r²SCAN-D4/SMD//B3LYP-D4 predicts that the aqueous cleavage of the Si-O bond of SiH3-OH by OH⁻ (3 further explicit waters, etchant at 1 mol/L, associative path) (remark: this method missed its lab check; the change with temperature is unreliable) has a log10(k_Eyring/s⁻¹) per bond at 80 °C with 1 mol/L etchant of 4.9. harmonic transition-state theory on RPBE//rev-vdW-DF2 gives the reaction RuO(chd)* → Ru(chd)* + O* on Ru(0001) (chd: 1,3-cyclohexadiene) (remark: an adsorbate's ring lies on the surface, and has nearly left its metal; the barrier may be far too high, as the path may not begin at the reactant's lowest pose) a log10 of the forward rate coefficient in s⁻¹ at 200 °C of 13.0, a log10 of the forward rate coefficient in s⁻¹ at 300 °C of 13.1 and a log10 of the forward rate coefficient in s⁻¹ at 400 °C of 13.1. HSE06+D3(BJ)//r²SCAN+rVV10 gives Ta_2 adsorbed on TMS-functionalized α-cristobalite SiO₂(101) (2.4 O-TMS and 2.4 OH groups per nm²) (most stable configuration found, no reaction with the surface) (remark: the same calculation in r2SCAN+rVV10 missed its lab check; an atom lies within the surface; may include a change of the surface itself; rests on an intact structure that is metastable against reacting with the surface; the flat form isn't level) a −E_form per atom of the adsorbed cluster, relative to isolated adatoms (positive = stable) of 2.09 eV and an energy cost of splitting off one atom as an isolated adatom of 4.17 eV. HSE06 ΔSCF on r²SCAN geometries gives a Ga atom (with a share of the trapped electrons; neighbours O at 1.89, 1.90 and 1.97 Å; nearest metal Zn at 2.56 Å; 1.52 Å from the defect) at an O vacancy (charge 0; the missing O was bonded to 1 Ga and 2 Zn; nearest metals Ga at 1.5 Å, Zn at 1.8 Å, Zn at 2.1 Å, Ga at 2.8 Å and Ga at 3.3 Å) in Ga-Zn-O in the amorphous phase (Ga:Zn at. ratio 1:1) (remark: not checked against measurements; a learned potential made the glass) a Ga 2p core-level binding energy shift relative to the Ga average in the defect-free film of -0.31 eV. r²SCAN-D4/SMD//B3LYP-D4 with no outer waters predicts that the aqueous conversion of [Mn(C2H3O2)(OH)(H2O)4] (distorted octahedral, sextet, ligand bound by 1 carboxyl O) to [Mn(C2H3O2)(OH)(H2O)3] (octahedral, sextet, ligand bound by 2 carboxyl O) (balanced by liquid water; ligand, in any protonation state: acetate) (remark: not checked against measurements) has a ΔG° at 25 °C of -8.6 kJ/mol. r2SCAN meta-GGA predicts that Cd-doped AlSb (F-43m, 6.25% of Al sites substituted, 1.1×10²¹ cm⁻³) (periodically arranged neutral dopants, cell fixed to the undoped r2SCAN+rVV10 one) (remark: not checked against measurements) has a mean lattice strain Δa/a on cell relaxation of 0.263 %, a linear lattice strain per unit dopant concentration of 2.46 Å3 and a theoretical ΔE_g from dopant-induced strain only of 0.011 eV. PBE0-D3(BJ)/SMD//B3LYP-D4 gives the aqueous cleavage of the Ga-O bond of Ga(OH)2(H2O)-OSn(OH)3 (a cluster model of an oxide of In, Ga, Zn or Sn, such as IGZO or ITO) by oxalic acid (3 additional explicit water molecules, 1 M etchant, pathway in which the metal first binds the incoming group) (remark: this method missed its lab check; includes the metal's uptake of water; the metal may hold too few waters; forms with a further bridge, which can be much lower, were left out) a relative Gibbs energy of the post-reaction complex (25 °C, separated reactants as zero) of -105.7 kJ/mol. HSE06 ΔSCF on r²SCAN+rVV10 geometries predicts that a Ti atom (in Cl3Ti; bonded to 3 Cl, and to 2 O of the surface) of the adsorbed product of the step O-H* + TiCl4 → O-TiCl3* + HCl on hydroxylated anatase TiO₂(001) surface (4.7 terminal OH/nm²) (θ = 0.78 nm⁻²) (remark: not checked against measurements; the real surface's full reconstruction is left out; the product may have lower forms; less sure for a transition metal in a compound) has an E_B(Ti 2p3/2) − E_B(Ti 2p3/2 of Ti bonded to 4 Cl in gas-phase TiCl₄) of -1.76 eV. r²SCAN+rVV10 gives the band of the N-H stretch of weakly hydrogen-bonded NH bonded to two Si (one mode per cell) at the reacting site after the step N-H* + N-HfCl3* → (N)2HfCl2* + HCl (earlier: HfCl4 binds at N-H and loses Cl as HCl) on β-Si₃N₄(0001) with 6.0 NH₂/nm² and 6.0 NH/nm² (in-plane cell area of 1.5 nm²) (remark: such values missed their lab check in r2SCAN+rVV10; the product may have lower forms; rough for a hydrogen-bonded group) a 0→1 transition wavenumber (Morse oscillator estimate) of 3271 cm-1. rev-vdW-DF2 predicts that one zinc atom incorporated on the silicon sublattice of NiSi at 5.0 Å below the Ni/Si-terminated (010) face (shortest axis b, longest axis c) (remark: this method missed its lab check on pure metals) has a substitution energy of Zn for Si relative to bulk Zn and bulk Si of 0.70 eV. HSE06 at r²SCAN's lattice predicts that the Al-F pair (Al_Sc–F_O) in cubic scandium sesquioxide (Ia3̄, cubic) (C1 geometry, q = 0) has an average distance between the defect Al atom and 2 neighboring O atoms of 1.910 Å and a fluorine–aluminum bond distance in the defect center of 1.987 Å. harmonic transition-state theory on RPBE//rev-vdW-DF2 predicts that the reaction Ni(Me-amd)2* → Ni(Me-amd)* + Me-amd* on Al/Ni-terminated NiAl(110) precovered with 5.5 C2H5 per nm² (1.64 nm² cell, Me-amd: N,N'-dimethylacetamidinate) (remark: the layer rearranges into a lower form than its reference; the barrier may be far too high, as the path may not begin at the reactant's lowest pose; counts from the reactant's rearranged layer; the top may be too high, as its layer is in a higher form than the reactant's; the search may have missed a lower arrangement of the layer; the barrier may be far too high, as the top wasn't joined to the reactant; getting through the layer probably has a higher barrier; no saddle, as the path falls straight to the products; may be too fast, as any rise to the separated fragments isn't counted; the reactant is unbound in this method, so this means little) has a log10 of the forward rate coefficient in s⁻¹ at 200 °C of -37.3, a log10 of the forward rate coefficient in s⁻¹ at 300 °C of -29.5 and a log10 of the forward rate coefficient in s⁻¹ at 400 °C of -24.0.